Within hybrid DFT (HSE06), CrGaS$_{3}$ (space group #36) is found to have a net spin moment of 0.6 μB per atom. Within r2SCAN+D3(BJ)-ATM, Br$_{2}$NbS$_{2}$ (space group #2) is found to have a ΔH$_{f}$ of -1.2 eV atom⁻¹. NbSe$_{4}$Y (space group #15) ((010) plane strained biaxially by +2%) was studied in DFT (r2SCAN), where its min. optical phonon freq. at Γ (imag. as negative) equals 59.59 1/cm. Mg3V2O8 (space group Cmce) (+3.6% uniaxial strain along [001]) was studied in DFT (r2SCAN), where its ε$_{s}$ equals 9. In experiments on unstrained Mg3V2O8 (orthorhombic, Cmce), the static permittivity is 9.1 (ceramic, at microwave frequency).